{"compound": "Ba3Li4Sb4", "space_group": "Immm", "system": "r2SCAN-relaxed structure, a < b < c", "method": "GGA-PBEsol", "remark": "without dispersion, so weakly bound layers or chains may lie too far apart; it has a gap, or nearly one, in some functional, so may be no metal", "average Fermi velocity [×10⁵ m/s]": 3.53}
{"compound": "monoclinic (P21/c) ZrO2 with Al on 12.5% of the cation sites and compensating vacancies on 3.12% of the O sites, with the dopants filling adjacent cation planes in turn, normal to the polar phase's a axis", "system": "σ = 0, Zr28Al4O62 supercell", "method": "r²SCAN+rVV10", "remark": "not checked against measurements", "bulk modulus K (VRH) [GPa]": 138, "Hill average of the shear modulus, μ_H [GPa]": 75}